DFT results

Q: What does HSE06 give for a V_P⁰ center (next to 3 B and 1 Ga) in Ga₂BP₃ (P3m1, trigonal) (24-atom cell)?
A: The theoretical largest energy gap near the Fermi level is 0.942 eV, the theoretical HOMO-LUMO gap is 0.942 eV, the net spin magnetisation per cell is 1 μB and the largest local magnetic moment (spin contribution) is 0.294 μB.

Task: estimate the r²SCAN result for a neutral Ar interstitial in La3Te4 (I-43d) (28-atom cell, Te-rich).
Answer: formation energy E_f 4.10 eV

Q: What does HISS give for TiV₂Sn (P4₂/mmc, tetragonal) (remark: doubtful: the cells may differ in a second way, such as a distortion that only some of them made, so their differences needn't come from the stated change)?
A: The N(E) within ~0.4 eV of E_F is 0.752 states/eV per atom.

Task: estimate the LDA result for VNi₃ (P6₃/mmc, hexagonal).
Answer: theoretical bandgap energy 0.00 eV

Task: estimate the HSE06 result for ordered InAs₀.₇₅Sb₀.₂₅ (P-4m2, tetragonal).
Answer: theoretical HOMO-LUMO gap 0.158 eV

Q: What does HSE12s give for the Mg₂ZnO₃(001) surface (P4/nmm, tetragonal) (12.7 Å film)?
A: The theoretical bandgap energy is 3.43 eV.

Task: estimate the GGA-PBEsol result for a Bᵢ⁰ center in TaNbMo₂C₂ (P3m1, trigonal) (24-atom cell).
Answer: N(E) within ~0.4 eV of E_F 0.408 states/eV per atom

Q: What does GGA-PBEsol give for a Sr_La center in LaIr (P6₃/mmc, hexagonal) (1 in 16)?
A: The energy of substitution is 1.50 eV.

Q: What does GGA-PBEsol give for a S_Se center in Cu₂HgSnSe₂Te₂ (C2, monoclinic) (1 in 8)?
A: The energy of substitution is -0.11 eV.

Q: What does GGA-PBEsol give for CdCu₂O₃ (Pmmn, orthorhombic)?
A: The volume per atom is 11.8 Å^3/atom.

Task: estimate the HISS result for Pb₂AuI₇ (P-1, triclinic).
Answer: theoretical lowest direct bandgap 1.901 eV

Task: estimate the LDA result for the (110) surface of Ba3Pd2Zn4 (C2/m) (8.3 Å film).
Answer: N(E) within ~0.2 eV of E_F 0.571 states/eV per atom